Calculated properties

crystal  symmetry  functional  remark  formation energy [eV/atom]
RbMoO₃Cl  P2₁/m, No. 11  LDA  doubtful: it includes the strain energy of another functional's geometry  -2.0
Sn3Se5Te  R3  vdW-DF-cx  doubtful: it includes the strain energy of another functional's geometry  -0.3
WZnAl₂  I4̄m2, No. 119  RPA@r2SCAN  -  -0.1
Si₃N  Cmmm, No. 65  optPBE-vdW  -  0.5
Ca₅Te₄Se  C2/m, No. 12  SevenNet-l3i5 (machine-learned potential)  -  -1.7
AgH₂PO₄  Fdd2, No. 43  PBEsol  -  -1.4
Pb₃Sn₂SeTe₄  Imm2, No. 44  PET-MAD-S 1.6 (machine-learned potential)  -  -0.4
TaWZr₂C₄  R3̄m, No. 166  PBEsol  -  -0.7